orthorhombic Al2O5Sn [Cmcm], +1.6% biaxial strain in the (001) plane, other dimensions held by DFT (PBEsol) → mean nearest-neighbour distance 1.912 Å, minimum first-shell distance around Sn 1.990 Å, longest Sn–neighbour distance in the first coordination sphere 2.199 Å
MgGeZn2O4 [Pm], on the lattice of MgCdZn2O4 by DFT (PBEsol) → mean nearest-neighbour distance 1.977 Å, mean bond length between the Ge site and its 4 nearest neighbours 2.067 Å
hexagonal CaNi6Si4Zr [P6/mmm], on the lattice of CaZrRh6Si4 by DFT (PBE) → mean nearest-neighbour distance 2.538 Å, mean bond length between the Ni site and its 8 nearest neighbours 2.586 Å
rhombohedral Co4GeSi3 [R3], +1.5% biaxial strain in the (0001) plane, other dimensions held by r2SCAN meta-GGA → mean nearest-neighbour distance 2.319 Å, minimum first-shell distance around Ge 2.343 Å, longest Ge–neighbour distance in the first coordination sphere 2.794 Å
monoclinic Al2B4N3P3 [Cm], -3% biaxial strain in the (001) plane, other dimensions held by PBE+D3(BJ) → mean nearest-neighbour distance 1.625 Å, minimum first-shell distance around P 1.748 Å, longest P–neighbour distance in the first coordination sphere 1.866 Å
bismuth triselenide, ultrathin sheet by DFT (PBE) → mean nearest-neighbour distance 2.924 Å, height difference Δz between the highest and lowest atoms 7.040 Å, lattice parameter a 4.183 Å, mean first-shell distance at the Se site 2.992 Å
Hf2BO [R-3m], on the lattice of Hf2CO by DFT (PBEsol) → mean nearest-neighbour distance 2.279 Å, mean bond length between the B site and its 6 nearest neighbours 2.267 Å
rhombohedral Al2NP [R3m], on the lattice of Ga2NP by DFT (PBE) → mean nearest-neighbour distance 2.070 Å, mean first-shell distance at the Al site 2.140 Å